PBEsol predicts that the band of the C-C stretch of CH3 bonded to C (one mode per cell) at the reacting site after the step O-SiMe3* + ZnEt2 → O-ZnEt* + SiMe3Et (earlier: SiMe3(NMe2) binds at O-H and loses NMe2 as HNMe2) on α-cristobalite SiO2(101) with 4.9 single silanols per nm² (1.6 nm² cell) (remark: the product may have lower forms) has a mean length of the stretching bonds of 1.528 Å.
rev-vdW-DF2 predicts that the band of the symmetric Ru-C stretch of CH bonded to two C and Ru (one mode per cell) at the reacting site after the step RuCp2 → C10H9Ru* + H* (RuCp2 dissociates at a C-H bond of a ring) on adsorbate-free Ru(0001) (lateral cell size 1.0 nm²) (remark: the product may have lower forms) has a mean length of the stretching bonds of 2.195 Å.